* C2* on Si-terminated Mo3Si(110): r2SCAN+rVV10//rev-vdW-DF2 (remark: the same calculation in rev-vdW-DF2 missed its lab check) E_f (vs. CH4(g), H2(g)) 3.80 eV
* gaseous Ir(CO)(NH3), name: ammine(carbonyl)iridium: ωB97M-V//ωB97X-D3(BJ) cation relaxation energy (E_relaxed − E_neutral geometry) -0.13 eV, energy change of the anion on relaxation from the neutral geometry -0.09 eV
* the gas-phase ion-pair formation e⁻ + CFBrI → CFBr⁺ + I⁻ + e⁻: B2GP-PLYP-D3(BJ)//ωB97X-D3(BJ) (remark: not checked against measurements) thermochemical threshold E_th(0 K) 8.16 eV
* a-InGaZnO4, Zn atom (bonded to 4 O; to 5 O without the defect; 2.14 Å from the defect) at an O vacancy (charge +2; the missing O was bonded to 2 In and 1 Zn; nearest metals Zn at 2.1 Å, In at 2.2 Å, In at 2.4 Å, Ga at 3.1 Å and Ga at 3.4 Å): DFT-r2SCAN (remark: not checked against measurements; a learned potential made the glass; without the cell's charged background, about 0.2 eV higher per unit of positive charge; with the core hole its sign may differ) Zn 1s binding energy shift without final-state effects, relative to the Zn average in the defect-free film 0.23 eV, ΔE_B(Zn 1s, initial state) with respect to the same site in the defect-free cell 0.67 eV